- Nb₂O₃Br₄ (No. 5): r²SCAN+rVV10 holes' distance to the next band at their edge 0.07 eV, electrons' least distance to the next band, among the states near their edge 0.15 eV, holes' least distance to the next band, among the states near their edge 0.04 eV, electron mass in the lightest direction within the layers 4.57 mₑ, ratio of the heaviest to the lightest electron mass within the layers 3.9
- Re₂TcSi₂ (No. 139): r²SCAN calculated band gap 0.0 eV